Calculations on the point defect O_{i} in monoclinic Ga2O3 (charge +1, spin 1/2, about C1 symmetry, nucleus: Ga with 6 O at 1.92 to 2.06 Å, 2.94 Å from the atom with the most spin) with PBEsol on HSE06 geometries (remark: the isotropic part lacks core polarization) yield an isotropic ⁶⁹Ga hyperfine coupling a of -22.9 MHz and an axial ⁶⁹Ga hyperfine coupling b (A∥ = a + 2b) of 0.11 MHz.

With hybrid DFT (HSE06), we obtain for V_{Ga}-H_{i} in wurtzite GaN (P6_3mc, #186) (charge -1, spin 1/2, about C1 symmetry, nucleus: Ga with 4 N at 1.93 to 1.96 Å, 1.93 Å from the atom with the most spin) (remark: the isotropic part lacks core polarization) an isotropic ⁶⁹Ga hyperfine coupling a of -99.9 MHz and an axial ⁶⁹Ga hyperfine coupling b (A∥ = a + 2b) of 0.93 MHz.

With DD-PBE0 on HSE06 geometries, we obtain for Mn on Ga's site in InGaZnO4 (P2/m) (Ga and Zn ordered in rows, charge 0, spin 2, about Cs symmetry, nucleus: Ga with 5 O at 1.87 to 2.18 Å, 3.33 Å from the atom with the most spin, mean of 2 alike) (remark: the isotropic part lacks core polarization) an isotropic ⁶⁹Ga hyperfine coupling a of 11.5 MHz and an axial ⁶⁹Ga hyperfine coupling b (A∥ = a + 2b) of 0.69 MHz.